DFT results

tetragonal Sc5Co4Pd(110) [P4/mmm], 8.7-Å-thick slab by DFT-HSE06 → work function 3.8 eV
Ca4ZnO5 [I4], (110) surface, 10.4 Å film by MS1 (remark: doubtful: it includes the strain energy of another functional's geometry) → surface energy 1.2 J/m²
tetragonal Fr2PoCl4Br2(100) [I4/mmm], 7.7-Å-thick slab by DFT-r2SCAN → ionization potential 7.1 eV
MgCdZn2O4 [R3m], neutral Cd vacancy, 32-atom cell by HSEsol (remark: doubtful) → theoretical widest gap near the Fermi level 0.995 eV